Calculated properties

HSE06-D3(BJ)//r2SCAN+rVV10 gives a neutral Si atom on Al's site in clean (001) surface of AlAs in the c(4×4)β structure (periodic surface cell, 1.28 nm²) (remark: r2SCAN+rVV10 missed its lab check) a subsurface segregation energy from the ninth to the third atomic plane (negative if favourable) of -1.01 eV, a fifth-layer segregation energy relative to the ninth atomic layer (negative if favorable) of -0.42 eV and a segregation energy from the ninth to the seventh atomic layer (negative if favourable) of -0.21 eV.